We ran rev-vdW-DF2 on HCOO(ads) on Ru(0001) and found that its nearest surface Ru distance from adsorbate O is 2.11 Å, its intra-adsorbate O–C bond length is 1.27 Å and its intra-adsorbate C–H bond length is 1.10 Å.
We ran RPBE on O₂ on the bare RuAl(110) surface (coverage 1.00 per nm², intact) (remark: at best metastable, as a reacted form is lower in r2SCAN+rVV10) and found that its minimum O-Ru distance between adsorbate O and surface Ru is 1.96 Å.